Calculated properties

Pd4Au2Ag3 (C2/m) | EAM (force field) | G_VRH: 38.64 GPa | Young's modulus (Voigt–Reuss–Hill average): 107.1 GPa | ν (Hill average): 0.386 | v_L (polycrystal): 3.948 km s⁻¹ | shear sound speed (polycrystalline): 1.703 km s⁻¹ | Debye temperature from elastic constants: 228.1 K
MgCd4S3Te2 (R3m) | PET-OMat-S (machine-learned potential) | G_VRH: 14.61 GPa | Young's modulus (Voigt–Reuss–Hill average): 39.38 GPa | C11: 64.20 GPa | C12: 34.42 GPa | C13: 29.12 GPa | C33: 74.96 GPa
ZrPd7Pt (Imm2) | PET-OMat-S (machine-learned potential) | G_VRH: 58.75 GPa | Young's modulus (Voigt–Reuss–Hill average): 158.0 GPa | ν (Hill average): 0.345 | v_L (polycrystal): 4.540 km s⁻¹ | shear sound speed (polycrystalline): 2.208 km s⁻¹ | Debye temperature from elastic constants: 294.4 K
Hf3Rh2AuAl3 (P-62m) | SevenNet-0 (machine-learned potential) (remark: doubtful: it relaxed to a cell whose proportions differ from the given one's by over 8%) | G_VRH: 33.41 GPa | Young's modulus (Voigt–Reuss–Hill average): 93.53 GPa | C11: 213.2 GPa | C12: 156.4 GPa | C13: 132.2 GPa | C33: 163.4 GPa